Computed values

NiRe2O8 in P213 was studied in r2SCAN+U, where its ρ_calc equals 5.18 g/cc and its energy relative to the most stable decomposition products equals 13 meV/atom. The (010) surface of Ca2MgMoO6 in P21/c was studied in r2SCAN, where its surface energy per unit area equals 1.14 J m⁻².